First-principles data

compound; space group; case; theory; result; expt.
Ga5As4Sb; I-4m2; (100) surface, 8.1 Å film; r²SCAN; γ_surf 0.7 J/m²; -
cubic CuMoTi2(110) surface; Fm-3m, No. 225; 8.7 Å thick; r²SCAN; "mean distance to the closest neighbouring atom 2.601 Å; geometric slab thickness excluding atomic radii 6.461 Å; shortest interatomic distance d_min 2.565 Å"; -
K2SBr5Cl; I4mm; -; HSE06; conduction-band effective mass 0.39 m0; -
monoclinic MoCr5V; P21/m, No. 11; -; MACE-MPA-0 (machine-learned potential); bulk modulus 252 GPa; -
orthorhombic Rh2SrB2; Fddd, No. 70; -; r²SCAN+SOC; density of electronic states g(E) within roughly 0.4 eV on either side of the Fermi level 0.223 states/eV per atom; -
Ni15SiAl16; Fm-3m; -; PBEsol+DMFT; "max. long-lived d moment (PM state) 0.051 Bohr magnetons; largest unscreened (instantaneous) d-shell local moment 0.934 Bohr magnetons"; -
Y4RuCu2Zn; R-3m; -; MACE-MPA-0 (machine-learned potential); "Voigt–Reuss–Hill shear modulus 35.73 GPa; Young's modulus (Voigt–Reuss–Hill average) 92.22 GPa; elastic stiffness c11 122.9 GPa; elastic stiffness c12 51.85 GPa; elastic stiffness c13 45.12 GPa; elastic stiffness c33 129.8 GPa"; -
tetragonal InPd2Zr(110) surface; P4/mmm, No. 123; 9.6 Å thick; HSE06; calculated band-gap energy 0.0 eV; bulk InPd2Zr (Heusler, Fm-3m): band gap = 0 eV (a metal, no gap)